## orthorhombic Ga2Os (space group Fddd, orthorhombic)
PET-MAD-S 1.6 (machine-learned potential) results
heat of formation: -0.21 eV atom⁻¹

## Co3PdNi2 (space group P3m1)
MACE-MPA-0 (machine-learned potential) results
heat of formation: 0.07 eV atom⁻¹

## monoclinic ordered Zr0.75Ti0.25MoGe (space group Pm, monoclinic)
DFT-LDA results
remark: doubtful: it includes the strain energy of another functional's geometry
heat of formation: -0.60 eV atom⁻¹

## monoclinic As2Sb2SeTe2 (space group P21/m, monoclinic)
mBEEF results
remark: doubtful: it includes the strain energy of another functional's geometry
heat of formation: 0.02 eV atom⁻¹

## orthorhombic BFeNi (space group Ima2, orthorhombic)
DFT (PBEsol) results
heat of formation: -0.29 eV atom⁻¹

## monoclinic N5Nb3Ti2 (space group C2/m, monoclinic)
r2SCAN+SOC results
remark: doubtful: it includes the strain energy of another functional's geometry
heat of formation: -1.46 eV atom⁻¹

## CoNiInSb (space group Pmma)
DFT (r2SCAN) results
heat of formation: -0.04 eV atom⁻¹

## In2SeS (space group Imm2)
PBEsol+D3(BJ) results
remark: doubtful: it includes the strain energy of another functional's geometry
heat of formation: -0.52 eV atom⁻¹